Computed values

Task: estimate the r2SCAN result for MnGe$_{2}$Se$_{4}$ in Pnma.
Answer: volume per atom 25.5 Å³ per atom

Task: estimate the r2SCAN+rVV10 result for ordered InSb$_{0.5}$P$_{0.5}$ in I-42d.
Answer: volume per atom 29.7 Å³ per atom